Computed values

Calculations on Co<sub>2</sub>F<sub>2</sub>OSe<sub>2</sub>Sr<sub>2</sub> [No. 139] (at 12 GPa) with PET-OMat-S (machine-learned potential) yield a volume of 15.0 Å³ per atom.

With DFT (PBEsol), we obtain for ordered In<sub>0.375</sub>Al<sub>0.625</sub>P<sub>0.75</sub>As<sub>0.25</sub> [No. 160] an energy of formation of -0.38 eV per atom.

With DFT (r2SCAN), we obtain for ordered In<sub>0.5</sub>Al<sub>0.5</sub>Sb [No. 123] (remark: doubtful: it relaxed to a cell whose proportions differ from the given one's by over 8%) a volume of 25.4 Å³ per atom.

Calculations on TaSi [Pnma] (-1% uniaxial strain along [001]) with DFT (r2SCAN) yield a longest distance from Ta to its first shell of neighbours of 2.680 Å and a mean transverse strain of 0.319 %.

Calculations on caesium aluminate [No. 141] with DFT-LDA yield an energy of formation of -2.97 eV per atom.

With DFT (PBEsol), we obtain for ordered Sr<sub>0.5</sub>Ca<sub>0.5</sub>ZnCl<sub>4</sub> [No. 82] ([001]–[110] shear strain: +1.8%) a calculated band gap of 4.37 eV.

With hybrid DFT (HSE06), we obtain for ordered Hg<sub>0.2</sub>Zn<sub>0.8</sub>S [No. 82] a calculated band gap of 2.58 eV.

With DFT (r2SCAN), we obtain for Rb4Au2HCl [P2/m] a calculated band gap of 2.68 eV.